Calculated properties

crystal	case	functional	change of the cell's net moment with one Co atom added [μB]
3R-YCuO<sub>2</sub>	Co at an interstitial site	r2SCAN meta-GGA	1